Calculated properties

| formula | symmetry | case | functional | remark | C 1s core-level shift with respect to C_O in the -2 charge state [eV] |
|---|---|---|---|---|---|
| HZO | Pc, no. 7 | interstitial hydrogen complexed with oxygen-site carbon (Hᵢ–C_O), polar orthorhombic phase, Hf and Zr in alternate (001) planes, charge +3, on the O site with 2 Zr at 2.04 to 2.16 Å and 1 Hf at 2.13 Å, atom: C with 1 H at 1.09 Å, 2 O at 1.45 to 1.46 Å, 1 Hf at 2.22 Å and 2 Zr at 2.54 to 2.65 Å, part of the defect | PBEsol ΔSCF on r²SCAN geometries | such values missed their lab check | 6.85 |